First-principles data

HSE06 + Boltzmann transport with a constant mean free path gives Ga2NiY in Cmcm (crystal structure from r2SCAN, cell edges a, c, b in order of increasing length) (remark: not checked against measurements) a transverse orbital magnetoresistance Δρ/ρ (averaged over three axes, with field times mean free path at 100 T nm) of 1.3 %, a transverse orbital magnetoresistance Δρ/ρ (averaged over three axes, with field times mean free path at 1000 T nm) of 26 %, a longitudinal orbital magnetoresistance Δρ/ρ (averaged over three axes, with field times mean free path at 100 T nm) of 0.31 % and a longitudinal orbital magnetoresistance Δρ/ρ (averaged over three axes, with field times mean free path at 1000 T nm) of 7.4 %.